{"formula": "pristine TiN(100)", "case": "reaction SiMe2(C2H4CF3)(NMe2) → SiMe2(C2H4CF3)* + NMe2* (SiMe2(C2H4CF3)(NMe2) = (dimethylamino)dimethyl(3,3,3-trifluoropropyl)silane), in-plane cell area 1.16 nm², pressure of the gas 10 Pa", "xc": "transition-state theory on optB88-vdW//r²SCAN+rVV10", "remark": "r2SCAN+rVV10 missed its lab check on sticking probabilities; the product can fall back, so it assumes a further step that takes 1 s; with estimated vibrations", "base-10 logarithm of the per-site net rate in s⁻¹ at 150 °C, assuming no competing reactions": -10.3, "base-10 logarithm of the per-site net rate in s⁻¹ at 250 °C, assuming no competing reactions": -11.6, "base-10 logarithm of the per-site net rate in s⁻¹ at 350 °C, assuming no competing reactions": -12.6, "base-10 logarithm of the per-site net rate in s⁻¹ at 450 °C, assuming no competing reactions": -13.2}
{"formula": "OH-terminated amorphous HfO2 (6.7 OH nm⁻²)", "case": "reaction [C6H5N]H* + Y(MeCp)3 → [C6H5N]Y(MeCp)2* + MeCpH (Y(MeCp)3 = tris(methylcyclopentadienyl)yttrium) at a full inhibitor layer of aniline (bound by aniline + OH* → C6H6N* + H2O; 4.2 per nm²), in-plane cell area 1.19 nm², pressure of the gas 10 Pa", "xc": "transition-state theory on optB88-vdW//r²SCAN+rVV10", "remark": "not checked against measurements; from a constrained structure, not a true saddle; one patch of a glass that a learned potential made; the final products' energy is unknown; with estimated vibrations", "base-10 logarithm of the per-site net rate in s⁻¹ at 150 °C, assuming no competing reactions": -33.8, "base-10 logarithm of the per-site net rate in s⁻¹ at 250 °C, assuming no competing reactions": -28.0, "base-10 logarithm of the per-site net rate in s⁻¹ at 350 °C, assuming no competing reactions": -24.0}
{"formula": "OH-terminated amorphous SiO2 (4.1 OH nm⁻²)", "case": "reaction [C7H17NO2Si]H* + Ru(EtCp)2 → [C7H17NO2Si]Ru(EtCp)* + EtCpH (Ru(EtCp)2 = bis(ethylcyclopentadienyl)ruthenium) at a full inhibitor layer of (3-aminopropyl)triethoxysilane (bound by APTES + H* → SiC7H18NO2* + C2H6O; 1.4 per nm²), less one molecule per cell,, in-plane cell area 1.45 nm², pressure of the gas 10 Pa", "xc": "transition-state theory on HSE06-D3(BJ)//r²SCAN+rVV10", "remark": "not checked against measurements; an unconfirmed saddle; one patch of a glass that a learned potential made; other bonds change too; the separated products may be too high; the slab has a lower form; with estimated vibrations", "base-10 logarithm of the per-site net rate in s⁻¹ at 250 °C, assuming no competing reactions": -23.7, "base-10 logarithm of the per-site net rate in s⁻¹ at 350 °C, assuming no competing reactions": -20.4}
{"formula": "clean W(110)", "case": "reaction [C6H5N]H* + Ta(NtBu)(NMe2)3 → [C6H5N]Ta(NtBu)(NMe2)2* + HNMe2 (Ta(NtBu)(NMe2)3 = (tert-butylimido)tris(dimethylamido)tantalum) at a full inhibitor layer of aniline (bound by aniline → C6H6N* + ½ H2; 2.7 per nm²), in-plane cell area 1.48 nm², pressure of the gas 10 Pa", "xc": "transition-state theory on optB88-vdW//r²SCAN+rVV10", "remark": "not checked against measurements; with estimated vibrations", "base-10 logarithm of the per-site net rate in s⁻¹ at 150 °C, assuming no competing reactions": -8.4, "base-10 logarithm of the per-site net rate in s⁻¹ at 250 °C, assuming no competing reactions": -8.1, "base-10 logarithm of the per-site net rate in s⁻¹ at 350 °C, assuming no competing reactions": -7.9}
{"formula": "amorphous Si3N4, surface groups: 4.3 NH2/nm² + 4.3 NH/nm²", "case": "reaction N-H* + HfCp(NMe2)3 → N-Hf(C5H5)(NMe2)2* + HNMe2 (HfCp(NMe2)3 = (cyclopentadienyl)tris(dimethylamido)hafnium) at a full inhibitor layer of octylphosphonic acid (bound by OctPO3H2 + NH2* → PC8H18O3* + NH3; 4.3 per nm²), less one molecule per cell,, in-plane cell area 1.16 nm², pressure of the gas 10 Pa", "xc": "transition-state theory on ωB97M-V//r²SCAN+rVV10", "remark": "not checked against measurements; from a constrained structure, not a true saddle; its edge-sharing tetrahedra may be unusually reactive; one patch of a glass that a learned potential made; the final products' energy is unknown; the reference layer relaxed to a lower form; the slab has a lower form; with estimated vibrations", "base-10 logarithm of the per-site net rate in s⁻¹ at 150 °C, assuming no competing reactions": -66.9, "base-10 logarithm of the per-site net rate in s⁻¹ at 250 °C, assuming no competing reactions": -54.9, "base-10 logarithm of the per-site net rate in s⁻¹ at 350 °C, assuming no competing reactions": -46.8}
{"formula": "amorphous MoO3 with an OH density of 4.1 nm⁻², as a model of native Mo oxide", "case": "reaction [C2H3O2]* + MoO2Cl2 → Cl* + [C2H3O2]MoO2Cl* at a full inhibitor layer of acetic acid (bound by AcOH + OH* → C2H3O2* + H2O; 4.1 per nm²), in-plane cell area 1.46 nm², pressure of the gas 10 Pa", "xc": "transition-state theory on rev-vdW-DF2//r²SCAN+rVV10", "remark": "not checked against measurements; a structure isn't fully relaxed; from a constrained structure, not a true saddle; one patch of a glass that a learned potential made; the product can fall back, so it assumes a further step that takes 1 s; the reference layer relaxed to a lower form; with estimated vibrations", "base-10 logarithm of the per-site net rate in s⁻¹ at 250 °C, assuming no competing reactions": -7.9, "base-10 logarithm of the per-site net rate in s⁻¹ at 400 °C, assuming no competing reactions": -9.3, "base-10 logarithm of the per-site net rate in s⁻¹ at 550 °C, assuming no competing reactions": -10.2}
{"formula": "clean Cu(111)", "case": "reaction [C4H9S]* + Ru(acac)2(CO)2 → acac* + [C4H9S]Ru(acac)(CO)2 (Ru(acac)2(CO)2 = bis(acetylacetonato)dicarbonylruthenium) at a full inhibitor layer of butanethiol (bound by BuSH → C4H9S* + ½ H2; 6.1 per nm²), less one molecule per cell,, in-plane cell area 1.48 nm², pressure of the gas 10 Pa", "xc": "transition-state theory on rev-vdW-DF2//r²SCAN+rVV10", "remark": "not checked against measurements; a lower path may exist; a surface atom is drawn up, over an unknown barrier; an inhibitor lifts off the surface, over an unknown barrier; from a constrained structure, not a true saddle; the final products' energy is unknown; with estimated vibrations", "base-10 logarithm of the per-site net rate in s⁻¹ at 150 °C, assuming no competing reactions": -46.9, "base-10 logarithm of the per-site net rate in s⁻¹ at 250 °C, assuming no competing reactions": -38.3, "base-10 logarithm of the per-site net rate in s⁻¹ at 350 °C, assuming no competing reactions": -32.5}
{"formula": "disordered RuO2 layer on Ru(0001), with 3.8 OH per nm² (a model of ruthenium's native oxide)", "case": "reaction O-H* + HfCpCl3 → O-HfCl3* + CpH (HfCpCl3 = trichloro(cyclopentadienyl)hafnium), in-plane cell area 1.57 nm², pressure of the gas 10 Pa", "xc": "transition-state theory on r²SCAN+rVV10", "remark": "this method missed its lab check on sticking probabilities; a structure isn't fully relaxed; includes a change of the surface's moments; one patch of a glass that a learned potential made", "base-10 logarithm of the per-site net rate in s⁻¹ at 150 °C, assuming no competing reactions": 1.4, "base-10 logarithm of the per-site net rate in s⁻¹ at 250 °C, assuming no competing reactions": 3.7, "base-10 logarithm of the per-site net rate in s⁻¹ at 350 °C, assuming no competing reactions": 4.0, "base-10 logarithm of the per-site net rate in s⁻¹ at 450 °C, assuming no competing reactions": 4.0}